First-principles data

1. AlCl4 adsorbed on Al-terminated γ-TiAl(110): rev-vdW-DF2 nearest surface Ti distance from adsorbate Al 2.79 Å, shortest bond from adsorbate Al to surface Al 2.90 Å, nearest surface Al distance from adsorbate Cl 2.35 Å, d_max(Al-Cl) within the adsorbate 2.44 Å
2. AlH(N(CH3)2) adsorbed on Al-terminated Al3Ti(110): rev-vdW-DF2 nearest surface Ti distance from adsorbate Al 2.69 Å, shortest bond from adsorbate Al to surface Al 2.81 Å, nearest surface Al distance from adsorbate N 2.01 Å, d(Al–N) in the adsorbate 1.99 Å, d(C–N) in the adsorbate 1.48 Å, d(Al–H) in the adsorbate 1.61 Å